Formula; System; Method; Remark; Energy barrier for the surface reaction from the adsorbed initial state [eV]
CH2C(CH2)CH2O* → CH2C(CH)CH2O* + H* on Ru(10-15); -; optB88-vdW//rev-vdW-DF2; the same calculation in rev-vdW-DF2 missed its lab check; 0.78
the reaction Mo(acac)2* → Mo(CH3C(O)CHC(CH2)O)(acac)* + H* on Mo(321); acac: acetylacetonate; RPBE//rev-vdW-DF2; the top lies below the separated reactants or products; -0.40